Compound & Space group & System & Functional & Result \\
\hline
CaGe2P2 & R-3m & - & r²SCAN+rVV10 & atomic volume 20.4 Å^3/atom \\
perovskite-type Rh$_3$YB & - & (310) slab & r²SCAN+rVV10 & surface formation energy 2.67 J m⁻² \\